DFT results

Task: estimate the DFT-HSE06 result for the (010) surface of Ti2TaAl3 (space group Cmmm) (5.9 Å film) (remark: doubtful: it includes the strain energy of another functional's geometry).
Answer: specific surface energy 1.85 J m⁻²

Q: What does DFT-r2SCAN give for the (11-20) surface of Ti4InBiN2 (space group P-6m2) (6.4 Å film)?
A: The specific surface energy is 1.35 J m⁻².

Q: What does PET-MAD-S 1.6 (machine-learned potential) give for the (001) surface of Ba-Ca compound Ba3Ca4 (space group I4/mmm, no. 139) (15.5 Å film)?
A: The specific surface energy is 0.28 J m⁻².

Task: estimate the DFT (LDA) result for the (11-20) surface of MgCd3STe3 (space group P3m1, no. 156) (11.1 Å film) (remark: doubtful: it includes the strain energy of another functional's geometry).
Answer: specific surface energy 0.37 J m⁻²

Task: estimate the DFT-r2SCAN result for the (101) surface of Y-Mn-Ga compound YMn2Ga4 (space group I4/mmm, no. 139) (4.0 Å film).
Answer: specific surface energy 1.03 J m⁻²

Q: What does DFT-PBEsol give for the (100) surface of HfZrTi2As2 (space group I4mm) (7.5 Å film)?
A: The specific surface energy is 2.10 J m⁻².

Q: What does DFT-PBEsol give for the (110) surface of LiMgN (lithium magnesium nitride) (space group F-43m, no. 216) (8.8 Å film)?
A: The specific surface energy is 1.45 J m⁻².

Q: What does HSE12s+SOC give for the (100) surface of Zr2PdH2 (zirconium palladium hydride) (space group I4/mmm, no. 139) (7.9 Å film) (remark: doubtful: it includes the strain energy of another functional's geometry)?
A: The specific surface energy is 1.77 J m⁻².

Q: What does DFT-PBEsol give for the (101) surface of Ti-Co-Bi compound Ti4CoBi2 (space group I4/mcm, no. 140) (6.5 Å film)?
A: The specific surface energy is 1.71 J m⁻².

Task: estimate the PET-MAD-S 1.6 (machine-learned potential) result for the (001) surface of PtSbAs (space group P213, no. 198) (9.3 Å film).
Answer: specific surface energy 1.00 J m⁻²

Q: What does BEEF-vdW give for the (001) surface of Ti5Co6Cu (space group Immm) (18.1 Å film) (remark: doubtful: it includes the strain energy of another functional's geometry)?
A: The specific surface energy is 2.12 J m⁻².

Q: What does r2SCAN+SOC give for the (001) surface of Cs2ZrCl4Br2 (space group C2/m, no. 12) (12.2 Å film) (remark: doubtful: it includes the strain energy of another functional's geometry)?
A: The specific surface energy is 0.05 J m⁻².